First-principles data

## Cu2Al2TeS3 [C2]
an optimally tuned hybrid with spin-orbit coupling results
computed band gap: 2.65 eV